Compound & Symmetry & Case & Theory & Remark & Result \\
\hline
gaseous Ir(SiH3)2Cl3 & - & - & ωB97X-D3(BJ) & a species has a lower, rearranged form & permanent electric dipole moment (μ) 1.92 D \\
gas-phase oxidative addition IrCp + CH3OH → IrH(CH3O)Cp & - & - & CCSD(T)//ωB97X-D3(BJ) & the same calculation in ωB97M-V missed its lab check on activation energies; strong spin-orbit coupling is left out; its basis overbinds saddles with such heavy atoms, so the barrier is probably too low & ΔH‡(298 K) relative to separated reactants on the singlet surface -88.9 kJ mol⁻¹ \\
*MoO$_{2}$Cl$_{2}$ → *MoO$_{2}$Cl + *Cl on CO*-precovered Mo(321), 7.2 CO* nm⁻² & - & 1.11 nm² cell & harmonic transition-state theory on rev-vdW-DF2 & this method missed its lab check on clean surfaces' barriers; the barrier may be too high, as the path starts above the reactants' lowest state; the surface itself rearranges; the layer rearranges into a higher form than its reference, and a lower one may exist; may be too fast, as any rise to the separated fragments isn't counted & base-10 logarithm of the reaction probability per incident gas molecule at 300 °C, if not blocked by the layer 0.0 \\
ZrB$_{2}$ (zirconium boride) & P6/mmm & lithium on the zirconium site & PBEsol on r²SCAN geometries & not checked against measurements; may not be converged with the cell's size & dissolution energy of Li with elemental bulk Li and Zr as reference states 3.29 eV \\